Computed values

ZnWO4(010)/NiWO4(010) by r²SCAN+rVV10 => work of separation 1.19 J/m2, d_min (film–substrate) 2.25 Å, interfacial dipole shift -0.210 eV